optB88-vdW run on GaIn3NP2As (Pm, No. 6) finished: DOS within ~0.4 eV of EF = 0.047 states/eV per atom
HSE06+D3(BJ) run on SbAsOS2 (Cmc21) finished: V/N = 20.0 Å³/atom